Sr₃RhIn₃Sn₂ [P31m], neutral point defect V_Sn, 27-atom simulation cell by HSE06 (remark: doubtful: the average over energy may be far from the value at the Fermi level itself, and can even change the other way) -> mean density of states in a window of roughly ±0.4 eV centred on E_F 0.458 states/eV per atom